1. dissociation of adsorbed CH2CCH into adsorbed CHCCH and H on Rh(100): RPBE//rev-vdW-DF2 (remark: not checked against measurements) surface reaction energy ΔE, each adsorbate in its own cell 0.32 eV